First-principles data

Formula; System; Method; Remark; IR band intensity per simulation cell (electric field along the surface normal) [km/mol]
α-cristobalite SiO2(101) with 4.9 single silanols per nm²; "band of the bend of OH bonded to Si (mixed with the Si-O stretch of OH bonded to Si; motion of the slab's own bonds; 3 modes per cell) at the reacting site after the step O-SiMe3* + AlMe3 → O-AlMe2* + SiMe4 (earlier: SiMe3(NMe2) binds at O-H and loses NMe2 as HNMe2), 1.6 nm² cell"; PBEsol; "not checked against measurements; the product may have lower forms"; 240